Computed values

InP, Si incorporated on the In sublattice adjacent to a P vacancy defect (Si_In–v_P), defect charge 0, Cs point symmetry by RPBE at r2SCAN's lattice -> mean Si–P distance over 3 neighbors of the defect Si atom in a 64-site cell with one k-point 2.363 angstrom